Simulation summary

| Compound | Space group | System | Functional | Result |
|---|---|---|---|---|
| cubic SnFe3 | Fm-3m | - | DFT (PBE) | elastic constant C11 155.3 GPa; elastic constant C12 138.6 GPa; elastic constant C44 94.21 GPa; Poisson's ratio (Hill average) 0.375 |
| tetragonal AlFeSc2O6 | P4/mmm | at 12 GPa | DFT (PBE) | volume 9 Å³ per atom |
| monoclinic V2NbTaO10 | Pm | +1.12% shear strain between [010] and [100] | DFT (PBE) | mean distance to the nearest neighbour 1.776 Å; shortest distance from V to its first shell of neighbours 1.596 Å; longest distance from V to its first shell of neighbours 1.756 Å |
| trigonal BeCd2Se3 | P3m1 | - | DFT (PBEsol) | volume 24 Å³ per atom |